Computed values

1. Ga replacing Al near the interface of an amorphous Al2O3 layer on amorphous In3GaZn2O8, d = 5.1 Å from interface 1 into a-Al2O3, local coordination 5 × O: TASK (remark: one site in one model; shallow levels aren't counted) q for E_VBM ≤ E_F ≤ E_CBM in a-In3GaZn2O8 0.00 e